{"compound": "beta-Si3N4", "space_group": "P63/m", "system": "interstitial N, net spin 1 μB at charge 0 and 0 μB at charge -1, in a metastable form at charge 0", "method": "HSE06 + one-dimensional multiphonon theory", "remark": "from an extrapolated curve; near or past the s-wave limit, so it only shows fast capture; such values missed their lab check badly, and real capture can be far faster", "direct non-radiative multiphonon capture cross-section for holes at 300 K, defect initially in charge state -1 [cm²]": 5.5e-14, "direct non-radiative multiphonon capture cross-section for holes at 150 K, defect initially in charge state -1 [cm²]": 1e-13, "direct non-radiative multiphonon capture cross-section for holes at 450 K, defect initially in charge state -1 [cm²]": 4e-14, "nonradiative hole capture coefficient at 300 K, direct multiphonon emission, for a centre initially in charge state -1 [cm³/s]": 6.4e-07, "apparent activation energy Eσ for hole capture at charge -1, from the cross-section near 300 K [eV]": -0.02}
{"compound": "m-HfO2", "system": "Os_Hf, spin magnetic moments of 1 and 0 μB in charge states -1 and -2, respectively", "method": "HSE06 + one-dimensional multiphonon theory", "remark": "the carrier changes its orbital on the way; such values missed their lab check badly, and real capture can be far faster", "electron trapping cross-section at 300 K, direct multiphonon mechanism, trap charge -1 before capture [cm²]": 8.4e-17, "electron trapping cross-section at 150 K, direct multiphonon mechanism, trap charge -1 before capture [cm²]": 2.2e-17, "electron trapping cross-section at 450 K, direct multiphonon mechanism, trap charge -1 before capture [cm²]": 1.4e-16, "nonradiative electron capture coefficient at 300 K, direct multiphonon emission, for a center initially in charge state -1 [cm³/s]": 7.9e-10, "apparent activation energy for thermally activated electron capture, from σn(T) near 300 K, capture at charge -1 [eV]": 0.04}